At the RPBE-D3//r2SCAN+rVV10 level, HCl adsorbed on the α-cristobalite SiO2 (101) surface with 2.4 OSiMe3 nm⁻² and 2.4 OH nm⁻² (coverage 0.61 per nm², intact) (remark: not checked against measurements; distant slab atoms move, so it may depend on the cell's size; one of several forms of this termination) shows an adsorption energy (negative if bound) of -0.41 eV.